Calculated properties

Task: estimate the Stillinger-Weber (force field) result for CdZn5S3Se3 (P3m1, No. 156).
Answer: softest optical mode frequency at q = 0 (negative if unstable) 42.76 cm^-1

Task: estimate the DFT-PBEsol result for MgPb (Pmma, No. 51) (+2% uniaxial strain along [010]) (remark: doubtful).
Answer: distance from magnesium to the furthest atom in its first coordination sphere 3.817 angstrom